We ran HSE12 on the K2TlBr3 (001) surface [Immm] (13.9 Å slab) and found that its computed bandgap energy is 4.61 eV. When Sr3PtIn3Sn2 [P-62m] is calculated with HSE06 hybrid DFT (remark: doubtful: it includes the strain energy of another functional's geometry), the ΔH_f is -0.67 eV per atom. When a (100)-oriented film of HfRhSi (thickness ≈ 13 Å, Nb substituted for the outermost Hf) is calculated with DFT-LDA, the D(E) averaged from about 0.2 eV below to about 0.2 eV above E_F is 0.737 states/eV per atom, the DOS spin polarization near E_F is 0.16 % and the largest local magnetic moment (spin contribution) is 0.056 Bohr magnetons. When the Zn2GaNO2 (100) surface [Cmc21] (14.4 Å slab) is calculated with r2SCAN meta-GGA, the surface energy per unit area is 0.96 J/m². We ran GGA-PBEsol on AlIn2GaTeSeS2 [Pm] and found that its v_t (polycrystal) is 2.005 km s⁻¹ and its Debye temperature Θ_D from the average sound velocity is 228.6 K. We ran OFR2 on a (100)-oriented film of Co2PtSi2 (thickness: approx. 13 Å, indexing: ordered cell, substitution: Ru for outermost Co) and found that its WF is 4.54 eV. When PrCu2Sn2 [P4/nmm] is calculated with GGA-PBEsol, the ΔH_f is -0.41 eV per atom. We ran r2SCAN meta-GGA on the (001) surface of Ni3P [Cmcm] (13.1 Å film) and found that its nearest-neighbor distance averaged over all atoms is 2.208 Å, its z_max − z_min of the slab's atomic positions is 12.01 Å and its shortest nearest-neighbor distance is 2.156 Å. When the Sr4Au2N (100) surface [I4/mmm] (7.6 Å slab) is calculated with r²SCAN+SOC (remark: doubtful: it includes the strain energy of another functional's geometry), the surface energy per unit area is 0.52 J/m². We ran GGA-PBEsol on the BeZnSn2As4 (100) surface [I-4] (8.6 Å slab) and found that its electron affinity is 4.28 eV. We ran HSE12s on the (0001) surface of Ag3Zn3In [P63/m] (7.0 Å film) (remark: doubtful) and found that its D(E) averaged from about 0.2 eV below to about 0.2 eV above E_F is 0.294 states/eV per atom. We ran HSE06 hybrid DFT on the Cd2ZnTe3 (010) surface [Cc] (6.7 Å slab) and found that its computed smallest direct gap is 2.363 eV. When Na substituting for Ta (site 3 of 3) in TaSe2 [P-6m2] (1 in 12) is calculated with SevenNet-l3i5 (machine-learned potential) (remark: doubtful: it includes the strain energy of another functional's geometry), the ΔE_sub is 1.44 eV. We ran GGA-PBEsol on Sc at the vanadium position (Sc_{V}) in Li3VOF5 [P1] (1-in-4 replacement) and found that its total spin moment per cell is 2 Bohr magnetons and its largest local magnetic moment (spin contribution) is 0.543 Bohr magnetons. We ran r2SCAN meta-GGA on the (11-20) surface of Cs2KI3 [P-3m1] (7.9 Å film) and found that its surface energy per unit area is 0.17 J/m². We ran r²SCAN+D3(BJ)-ATM on Sc3Cu2 [P4/mmm] and found that its D(E) averaged from about 0.2 eV below to about 0.2 eV above E_F is 0.951 states/eV per atom. We ran HSE06 hybrid DFT on a neutral Ti vacancy (V_{Ti}) (site 2 of 4) in Ti9NbZn2 [P4/mmm] (24-site supercell, all Δμ = 0 relative to the elemental phases) (remark: doubtful: it includes the strain energy of another functional's geometry) and found that its defect formation energy is 2.29 eV. We ran HISS on a sheet of PtV2Te6 [C2/m] (1 layer) and found that its D(E) averaged from about 0.2 eV below to about 0.2 eV above E_F is 0.246 states/eV per atom, its DOS spin polarization near E_F is 13.83 % and its largest local magnetic moment (spin contribution) is 2.008 Bohr magnetons. We ran r²SCAN+SOC on a neutral Pd vacancy (V_{Pd}) (6-fold site) in MgZrPd [P31m] (27 atoms per supercell) and found that its D(E) averaged from about 0.4 eV below to about 0.4 eV above E_F is 0.789 states/eV per atom. We ran HSE06 hybrid DFT on Pb at the In position (Pb_{In}) in β-W-type Nb3In (1-in-8 replacement) (remark: doubtful: it includes the strain energy of another functional's geometry) and found that its ΔE_sub is 0.20 eV. We ran MS1 on the Ti5Pd (110) surface [P4/mmm] (4.1 Å slab) and found that its WF is 3.91 eV. We ran HSE06 hybrid DFT on CuCdGaS3 [Cm] and found that its G_VRH is 27.69 GPa, its polycrystalline Young's modulus (Hill) is 73.09 GPa, its Poisson's ratio (Hill) is 0.320, its longitudinal sound velocity v_l (polycrystalline) is 4.818 km s⁻¹, its v_t (polycrystal) is 2.481 km s⁻¹ and its Debye temperature Θ_D from the average sound velocity is 299.6 K. When Ga at the Si position (Ga_{Si}) (site 5 of 5) in PtNi3Si5 [P3m1] (1-in-20 replacement) is calculated with r2SCAN meta-GGA, the ΔE_sub is 0.20 eV. When Ge2SnF8 [C2/m] is calculated with DFT-LDA (remark: doubtful: it includes the strain energy of another functional's geometry), the ΔH_f is -2.44 eV per atom. We ran PET-OMat-S (machine-learned potential) on MgCd2HgTe4 [R3m] and found that its bulk modulus B is 34 GPa. When a (010)-oriented film of Ba2PtAuAl4 (thickness: approx. 8 Å, indexing: ordered cell, substitution: Sn for outermost Al) is calculated with HSE06 hybrid DFT (remark: doubtful: this k-mesh is coarse for a metal), the WF is 3.78 eV. We ran PET-MAD-S 1.6 (machine-learned potential) on the (010) surface of NbW2Mo3 [Cmmm] (19.0 Å film) and found that its surface energy per unit area is 3.82 J/m². We ran r2SCAN meta-GGA on Na7Ag5Sb4O16 [P2] and found that its reciprocal of the direction-averaged inverse hole effective mass is 1.870 m_0. When the Ta2RuN3 (10-10) surface [P-62m] (4.4 Å slab) is calculated with mBEEF, the WF is 4.71 eV. We ran r2SCAN meta-GGA on WRh2Al [P4/mmm] and found that its cell parameter a is 2.821 Å, its c-axis length is 6.978 Å, its ρ is 12.46 g cm⁻³, its nearest-neighbor distance averaged over all atoms is 2.607 Å and its mean interatomic distance between rhodium and its 12 nearest neighbouring atoms is 2.709 Å. When Ag at the Ca position (Ag_{Ca}) in CaZnO2 [Pnma] (1-in-8 replacement) is calculated with HSE06 hybrid DFT, the ΔE_sub is 7.09 eV. When Hf substituting for Zr in ZrNi2Al5 [I4/mmm] (1 in 5) is calculated with PET-OMAD-S (machine-learned potential), the ΔE_sub is 0.39 eV.